Calculations on the (101̄0) surface of calcium gold indium germanide Ca₃AuIn₃Ge₂ [P6̄2m] (19.0 Å thick film) with vdW-DF2 (remark: doubtful: it includes the strain energy of another functional's geometry) yield a surface energy γ of 0.53 J/m2.
Calculations on the (001) surface of Ca₂NF [Fd3̄m] (4.9 Å thick film) with DFT-r2SCAN yield a surface energy γ of 0.68 J/m2.
Calculations on the (010) surface of NiPd₅GeSi₂ [Amm2] (11.3 Å thick film) with DFT-PBEsol yield a surface energy γ of 1.69 J/m2.
Calculations on the (112̄0) surface of indium gold antimonide InAu₂Sb [R3̄m] (4.2 Å thick film) with HISS (remark: doubtful: it includes the strain energy of another functional's geometry) yield a surface energy γ of 0.54 J/m2.
With DFT-PBEsol, we obtain for the (100) surface of cobalt aluminum boride Co₃Al₂B₂ [Cmmm] (5.8 Å thick film) (remark: doubtful: the cells may differ in a second way, such as a distortion that only some of them made, so their differences needn't come from the stated change) a surface energy γ of 2.96 J/m2.
Calculations on the (101̄0) surface of calcium iridium indium germanide Ca₃IrIn₃Ge₂ [P6̄2m] (19.0 Å thick film) with r2SCAN+SOC (remark: doubtful: it includes the strain energy of another functional's geometry) yield a surface energy γ of 0.95 J/m2.
With DFT-PBEsol, we obtain for the (100) surface of barium iridium germanide BaIrGe [P4/nmm] (4.2 Å thick film) a surface energy γ of 0.89 J/m2.
With rSCAN, we obtain for the (11-20) surface of Pb3Sn2Se2Te3 [R3m] (8.8 Å film) (remark: doubtful: it includes the strain energy of another functional's geometry) a surface energy γ of 0.25 J/m2.
With DFT-PBEsol, we obtain for the (112̄0) surface of indium aluminum oxide InAlO₃ [R3c] (5.1 Å thick film) a surface energy γ of 1.28 J/m2.
Calculations on the (001) surface of holmium boride HoB₁₂ [Fm3̄m] (7.4 Å thick film) with LDA+U+SOC (remark: doubtful: it includes the strain energy of another functional's geometry) yield a surface energy γ of 3.85 J/m2.
Calculations on the (110) surface of potassium vanadium chloride KVCl₆ [F4̄3m] (17.0 Å thick film) with DFT-HSE06 yield a surface energy γ of 0.02 J/m2.
With vdW-DF, we obtain for the (101) surface of zirconium nitride Zr₂N [I4₁/amd] (8.1 Å thick film) (remark: doubtful: it includes the strain energy of another functional's geometry) a surface energy γ of 2.14 J/m2.
Calculations on the (010) surface of molybdenum carbide Mo₂C [Pnnm] (7.8 Å thick film) with HISS+SOC (remark: doubtful: it includes the strain energy of another functional's geometry) yield a surface energy γ of 3.40 J/m2.
With TM, we obtain for the (100) surface of intermetallic V₂MnPd₆ [C2/m] (8.1 Å thick film) (remark: doubtful: it includes the strain energy of another functional's geometry) a surface energy γ of 2.55 J/m2.
Calculations on the (110) surface of In₂AuPt₂La₃Mg [Amm2] (8.0 Å thick film) with DFT-PBEsol yield a surface energy γ of 1.16 J/m2.
With DFT-HSE06, we obtain for the (001) surface of intermetallic V₃Ru [Cmcm] (4.2 Å thick film) (remark: doubtful: it includes the strain energy of another functional's geometry) a surface energy γ of 3.10 J/m2.
With DFT (LDA), we obtain for the (100) surface of intermetallic Mg₂Zn₂Al [P4/mbm] (9.9 Å thick film) (remark: doubtful: it includes the strain energy of another functional's geometry) a surface energy γ of 1.10 J/m2.
Calculations on the (100) surface of AlIn₄P₄As [I4̄m2] (6.2 Å thick film) with DFT-r2SCAN yield a surface energy γ of 0.79 J/m2.
With PET-OMAD-S (machine-learned potential), we obtain for the (10-11) surface of La3Y2 [R-3m] (9.3 Å film) a surface energy γ of 0.69 J/m2.
With TM, we obtain for the (110) surface of intermetallic Sc₃Zn₄Al₂ [C2/m] (7.7 Å thick film) (remark: doubtful: it includes the strain energy of another functional's geometry) a surface energy γ of 1.82 J/m2.
With DFT-HSE06, we obtain for the (110) surface of intermetallic MnCoGa [I4mm] (6.3 Å thick film) (remark: doubtful: it includes the strain energy of another functional's geometry) a surface energy γ of 1.41 J/m2.
With SG4, we obtain for the (100) surface of TaNb5W2 [I4/mmm] (11.4 Å film) (remark: doubtful: it includes the strain energy of another functional's geometry) a surface energy γ of 2.73 J/m2.
With DFT-PBEsol, we obtain for the (110) surface of Rb2Co2NiS4 [Fmmm] (7.3 Å film) a surface energy γ of 0.89 J/m2.
Calculations on the (100) surface of NaMg2AlSe4 [I-42m] (15.7 Å film) with r2SCAN+rVV10 (remark: doubtful: it includes the strain energy of another functional's geometry) yield a surface energy γ of 0.76 J/m2.
Calculations on the (100) surface of Cs₂TeCl₄Br₂ [I4/mmm] (11.3 Å thick film) with PET-OMAD-S (machine-learned potential) yield a surface energy γ of 0.07 J/m2.
With r2SCAN+SOC, we obtain for the (110) surface of In₃CuAu₂Y₂Ca [Amm2] (5.4 Å thick film) (remark: doubtful: it includes the strain energy of another functional's geometry) a surface energy γ of 1.17 J/m2.
With MACE-MPA-0 (machine-learned potential), we obtain for the (11-20) surface of Nd2CN2O2 [P-3m1] (3.8 Å film) a surface energy γ of 0.84 J/m2.
Calculations on the (110) surface of intermetallic CoPtNi₃ [I4mm] (5.5 Å thick film) with EAM (force field) yield a surface energy γ of 2.18 J/m2.
Calculations on the (110) surface of intermetallic Zr₂TiAu [P4/mmm] (8.8 Å thick film) with DFT-r2SCAN yield a surface energy γ of 1.67 J/m2.
Calculations on the (100) surface of intermetallic CaMgGa₂Al [I4̄m2] (8.5 Å thick film) with MS0 (remark: doubtful: it includes the strain energy of another functional's geometry) yield a surface energy γ of 1.00 J/m2.
With SevenNet-l3i5 (machine-learned potential), we obtain for the (001) surface of yttrium palladium germanide YPdGe₂ [Cmcm] (6.4 Å thick film) a surface energy γ of 0.80 J/m2.
Calculations on the (112̄0) surface of intermetallic HfPd₄Al₃ [R3̄m] (6.6 Å thick film) with DFT-HSE06 (remark: doubtful: it includes the strain energy of another functional's geometry) yield a surface energy γ of 1.36 J/m2.